Compound, Symmetry, Case, measured, Functional, Remark, Result
In₃Al₂As₃Sb₂, "Imm2, No. 44", -, -, DFT (PBEsol), without LO-TO splitting, highest Γ-point phonon frequency 332 cm-1
ordered Sn₀.₂Ge₀.₈, "Cm, No. 8", "neutral Ge-site vacancy (V_Ge) (site 3 of 8), supercell size: 30 atoms, chemical potential limit: Ge-rich", -, DFT (PBEsol), doubtful: a label or description may not fit the structure that was computed, formation enthalpy 1.66 eV
Ag2S3, Fdd2, "(100) surface, 15.0 Å film", -, WC, doubtful: it includes the strain energy of another functional's geometry, surface energy 0.52 J m-2
Mg₂Zn₂Se₃Te, "Cm, No. 8", -, -, DFT (PBEsol), -, electron effective mass m* 0.14 mₑ
Hf₃Se(100) surface, "I-4, No. 82", film thickness 10.8 Å, -, DFT (PBEsol), -, surface energy 1.93 J m-2
RhSbO₄, "P2₁/c, No. 14", -, -, r2SCAN meta-GGA, -, cell volume per atom 11.2 Å³/atom
Sc₂C, "R-3m, No. 166", "neutral C-site vacancy (V_C), 36 atoms/cell", -, r2SCAN meta-GGA, -, average outward displacement of the defect's nearest neighbors 0.101 Å; largest displacement of a host atom 0.102 Å
epsilon-InSe, "P-6m2, No. 187", "freestanding sheet, thickness of 2 layers", -, rev-vdW-DF2, -, ionization energy 5.82 eV
HfCuSn, "P31m, No. 157", "Zn on the Cu site (Zn_Cu), 1 out of 9", -, DFT (PBEsol), -, N(E) within ~0.4 eV of E_F 0.468 states/eV per atom
Mn₃Ge(10-11) surface, "P6₃/mmc, No. 194", film thickness 12.0 Å, "bulk Mn3Ge (phase not stated): band gap = 0 eV (a metal, no gap)", HSE06 hybrid DFT, -, calculated bandgap energy 0.00 eV
CaZn, "Pm-3m, No. 221", -, -, OFR2, -, N(E) within ~0.2 eV of E_F 0.661 states/eV per atom; Fermi-surface average of v_F 6.574 10⁵ m/s
NaAuPbTe2, P-1, "Ag substituting for Pb, 1 in 6", -, TM, doubtful: it includes the strain energy of another functional's geometry, substitutional energy 1.55 eV